Computed values

PET-OMat, on slabs that it relaxed and DFT didn't gives K$_2$LiAlH$_6$ (space group No. 166) an area-weighted surface energy ⟨γ⟩ from the Wulff construction (MLIP-relaxed slabs, no DFT relaxation) of 0.31 J m-2, a surface area contribution of the main facet family to the equilibrium morphology (slabs optimised with an ML potential alone) of 68 %, an equilibrium morphology flatness (slabs optimized with a machine-learning force field alone) of 1, an equilibrium crystal shape (ECS) elongation from MLIP-only slab relaxations of 1.47 and a Wulff particle sphericity Ψ (slabs relaxed by MLFF only) of 0.89.